Calculated properties

crystal, symmetry, functional, result
Cu1 Ge15 O48 Sn8, P1, DFT (r2SCAN), ΔEf -1.67 eV atom⁻¹
Pt3 Sc2 Si2 (010), Pbam, DFT (r2SCAN), specific surface energy 1.93 J m-2